{"formula": "hydroxylated monoclinic ZrO₂(1̄11) with 4.5 bridging OH nm⁻²", "case": "reaction HfI4 → HfI3* + I*, slab cell with a surface area of 1.33 nm²", "xc": "r²SCAN+rVV10", "remark": "not checked against measurements", "ΔE_rxn (separated reactants → adsorbed products) [eV]": -3.31}